| Crystal | Symmetry | Functional | Result | expt. |
|---|---|---|---|---|
| Hf$_2$S | P6$_3$/mmc | r2SCAN | density 11.11 g/cm³; decomposition energy (negative if stable) -44 meV/atom; cohesive energy 6.40 eV atom⁻¹; density of states at the Fermi energy 0.37 per eV per atom | density 11 g/cm³ (x-ray) |
| GdCuGaGe$_{24}$Si$_{32}$P$_5$ | P1 | r2SCAN | density 3.80 g/cm³; decomposition energy (negative if stable) 106 meV/atom; cohesive energy 4.22 eV atom⁻¹ | - |